Calculated properties

Within r²SCAN, BaCuAg [Amm2] is found to have a calculated E_gap of 0.00 eV. ordered SrS0.2Se0.8 [I4/mmm, no. 139] (at a pressure of 3 GPa) was studied in HSE, where its calculated E_gap equals 2.99 eV. TiSi [Cmcm, no. 63] was studied in HSE, where its calculated E_gap equals 0.00 eV. When TiSi (Pnma) is measured, the band gap is 0 eV (metallic, no gap). PdAuIn2 [P4/mmm] (on the lattice of PdNiIn2) was studied in HSE, where its calculated E_gap equals 0.00 eV.